{"compound": "orthorhombic Cr2O7Pb4", "space_group": "#64", "method": "PBE+U", "E_f [eV atom⁻¹]": -1.65}
{"compound": "orthorhombic Fe2Ni5Pt", "space_group": "#47", "method": "PBEsol", "E_f [eV atom⁻¹]": -0.11}
{"compound": "hexagonal C3N8Si3", "space_group": "#174", "method": "RPBE", "remark": "doubtful: it includes the strain energy of another functional's geometry", "E_f [eV atom⁻¹]": 0.18}
{"compound": "orthorhombic Ag2Mo5", "space_group": "#69", "method": "r2SCAN", "E_f [eV atom⁻¹]": 0.32}
{"compound": "trigonal Al2Ge2Sr", "space_group": "#164", "method": "PET-MAD-S 1.6 (machine-learned potential)", "E_f [eV atom⁻¹]": -0.50}
{"compound": "orthorhombic ordered Mg0.5Zn0.5O", "space_group": "#31", "method": "PBEsol+D3(BJ)", "remark": "doubtful: it includes the strain energy of another functional's geometry", "E_f [eV atom⁻¹]": -2.05}
{"compound": "orthorhombic CSi7", "space_group": "#38", "method": "r2SCAN", "E_f [eV atom⁻¹]": 0.21}
{"compound": "rhombohedral BiLaO6Ru2", "space_group": "#146", "method": "MACE-MPA-0 (machine-learned potential)", "E_f [eV atom⁻¹]": -1.67}
{"compound": "tetragonal O2Sc2Te", "space_group": "#139", "method": "PBE", "E_f [eV atom⁻¹]": -2.74}
{"compound": "In2Mn2N3Cl3", "space_group": "P-6m2", "method": "r2SCAN", "remark": "doubtful: it includes the strain energy of another functional's geometry", "E_f [eV atom⁻¹]": -0.31}
{"compound": "trigonal In8SSe6W", "space_group": "#156", "method": "SevenNet-0 (machine-learned potential)", "remark": "doubtful: it includes the strain energy of another functional's geometry", "E_f [eV atom⁻¹]": -0.20}
{"compound": "orthorhombic ordered Sn0.5Ge0.5S0.5Se0.5", "space_group": "#26", "method": "rev-vdW-DF2", "E_f [eV atom⁻¹]": -0.43}
{"compound": "Mg2TlGa", "space_group": "F-43m", "method": "PBEsol+D3", "remark": "doubtful: it includes the strain energy of another functional's geometry", "E_f [eV atom⁻¹]": -0.03}
{"compound": "HgCd3S2Se2", "space_group": "P3m1", "method": "MACE-MPA-0 (machine-learned potential)", "E_f [eV atom⁻¹]": -0.51}
{"compound": "orthorhombic ordered Ti0.5Hf0.5Si2", "space_group": "#22", "method": "PBE", "E_f [eV atom⁻¹]": -0.51}
{"compound": "rhombohedral ordered PbS0.6Se0.4", "space_group": "#166", "method": "PBEsol", "E_f [eV atom⁻¹]": -0.54}
{"compound": "monoclinic AgH4O4Y", "space_group": "#10", "method": "vdW-DF2", "remark": "doubtful: it includes the strain energy of another functional's geometry", "E_f [eV atom⁻¹]": -1.61}
{"compound": "WTiSe2Te2", "space_group": "P-6m2", "method": "r²SCAN+D3(BJ)", "E_f [eV atom⁻¹]": -0.57}
{"compound": "orthorhombic Au3CuSn2", "space_group": "#71", "method": "rSCAN", "remark": "doubtful: it includes the strain energy of another functional's geometry", "E_f [eV atom⁻¹]": -0.06}
{"compound": "monoclinic ordered CuGeSeTe0.5S0.5", "space_group": "#6", "method": "rVV10", "E_f [eV atom⁻¹]": -0.13}
{"compound": "monoclinic CNVW", "space_group": "#10", "method": "r2SCAN", "E_f [eV atom⁻¹]": -0.53}
{"compound": "Cs2PbO3", "space_group": "Cmcm", "method": "PBE", "E_f [eV atom⁻¹]": -1.30}
{"compound": "tetragonal Ca2H6Hg", "space_group": "#139", "method": "LAK", "remark": "doubtful: it includes the strain energy of another functional's geometry", "E_f [eV atom⁻¹]": -0.13}
{"compound": "trigonal HgPb4SnTe6", "space_group": "#164", "method": "r²SCAN+SOC", "remark": "doubtful: it includes the strain energy of another functional's geometry", "E_f [eV atom⁻¹]": -0.32}